Task: estimate the r2SCAN meta-GGA result for SrIr2O4 [P2_1/m].
Answer: ρ 9.16 g cm⁻³, ΔE vs. competing phases 153 meV/atom and atomization energy per atom 5.28 eV/atom

Q: What does r2SCAN meta-GGA give for half-Heusler HfRhSb [F-43m]?
A: The ρ is 10.89 g cm⁻³, the ΔE vs. competing phases is -299 meV/atom and the atomization energy per atom is 5.84 eV/atom.

Task: estimate the r2SCAN meta-GGA result for ScTaCN [P4/mmm].
Answer: ρ 9.41 g cm⁻³, ΔE vs. competing phases 50 meV/atom, atomization energy per atom 7.49 eV/atom and density of states at the Fermi energy 0.23 per eV per atom

In the lab, NbN (phase not stated) shows a density of 8.4 g/cm³ (298 K) and a cohesive energy of 347 kcal/mol, or 7.52 eV per atom.
Task: estimate the r2SCAN meta-GGA result for WC-type niobium nitride.
Answer: ρ 8.17 g cm⁻³, ΔE vs. competing phases 7 meV/atom, atomization energy per atom 6.93 eV/atom and density of states at the Fermi energy 0.08 per eV per atom

Task: estimate the r²SCAN+rVV10 result for K2Cd2W2Te4Br3Cl3 [P-3].
Answer: ρ 5.56 g cm⁻³, ΔE vs. competing phases 51 meV/atom and atomization energy per atom 3.47 eV/atom

In the lab, MoO3 (molybdite, Pnma) shows a density of 4.709 g/cm³ (X-ray density). In the lab, MoO3 (orthorhombic, Pnma) shows a cohesive energy of 2136 kJ/mol (atomization energy at 0 K).
Task: estimate the r2SCAN meta-GGA result for molybdenum trioxide [P6_3/m].
Answer: ρ 3.88 g cm⁻³, ΔE vs. competing phases 45 meV/atom and atomization energy per atom 5.56 eV/atom

Q: What does r2SCAN meta-GGA give for BaCa4Se5 [R-3m]?
A: The ρ is 4.10 g cm⁻³, the ΔE vs. competing phases is 29 meV/atom and the atomization energy per atom is 4.61 eV/atom.

Task: estimate the r²SCAN+rVV10 result for LuZr2Ti3CuTe2 [Amm2].
Answer: ρ 7.66 g cm⁻³, ΔE vs. competing phases 49 meV/atom, atomization energy per atom 5.06 eV/atom and density of states at the Fermi energy 0.78 per eV per atom

Q: What does r2SCAN meta-GGA give for SrBeSiO(BO3)2 [R3]?
A: The ρ is 2.81 g cm⁻³, the ΔE vs. competing phases is 110 meV/atom and the atomization energy per atom is 6.42 eV/atom.

Task: estimate the r²SCAN+D4 result for ZrTaTe6 [Pm].
Answer: ρ 7.54 g cm⁻³, ΔE vs. competing phases 28 meV/atom and density of states at the Fermi energy 0.25 per eV per atom

Q: What does r²SCAN+rVV10 give for LaYIn2Bi4 [Pm]?
A: The ρ is 8.91 g cm⁻³, the ΔE vs. competing phases is 4 meV/atom, the atomization energy per atom is 3.63 eV/atom and the density of states at the Fermi energy is 0.25 per eV per atom.

Q: What does r2SCAN meta-GGA give for BaGa2Si4 [Cmc2_1]?
A: The ρ is 4.32 g cm⁻³, the ΔE vs. competing phases is -2 meV/atom, the atomization energy per atom is 4.05 eV/atom and the density of states at the Fermi energy is 0.06 per eV per atom.

Task: estimate the r²SCAN+U result for BaCoTeO6 [P312].
Answer: ρ 5.38 g cm⁻³ and ΔE vs. competing phases 3 meV/atom

Q: What does r2SCAN meta-GGA give for Sc3NbN4 [Pm-3m]?
A: The ρ is 5.34 g cm⁻³, the ΔE vs. competing phases is 52 meV/atom, the atomization energy per atom is 6.68 eV/atom and the density of states at the Fermi energy is 0.20 per eV per atom.

Q: What does r2SCAN meta-GGA give for Fe3RuO6 [R3]?
A: The ρ is 5.97 g cm⁻³, the ΔE vs. competing phases is 67 meV/atom and the atomization energy per atom is 5.20 eV/atom.

Task: estimate the r2SCAN meta-GGA result for Zn2Pt2SnO8 [Cmc21].
Answer: ρ 8.47 g cm⁻³, ΔE vs. competing phases 45 meV/atom and atomization energy per atom 4.29 eV/atom